[MACE-MPA-0 (machine-learned potential)] ordered Bi3SbSe3.5S2.5, two-dimensional structure: energy of mixing from Bi3SbSe6 and Bi3SbS6 as such sheets = 2.168 meV/atom